Calculated properties

Compound	Case	Theory	Remark	Shear domain wall width (Frenkel-Kontorova model) [nm]
a parallel bilayer of MoSi2N4 sliding from AbBcBbA BcCaCcB to AbBcBbA CaAbAaC stacking	under a vertical pressure of 2 GPa, sites lettered from the bottom, anions in capitals	optB86b-vdW	the same calculation in r2SCAN+rVV10 missed its lab check	5.74